Simulation summary

According to HSE06, the (Vac_Ga–Te_P) defect complex in gallium monophosphide (GaP) (charge +1, spin 3/2, about C3v symmetry, nucleus: P with 4 Ga at 2.36 to 2.37 Å, 3.79 Å from the atom with the most spin, mean of 3 alike) (remark: the ground state is unsure; the isotropic part lacks core polarization) has a ³¹P principal hyperfine coupling constant (smallest in magnitude) of 8.24 MHz, a ³¹P hyperfine parameter Ayy (principal value of intermediate magnitude) of 8.65 MHz and a ³¹P HFC Azz (principal value of largest magnitude) of 27.5 MHz.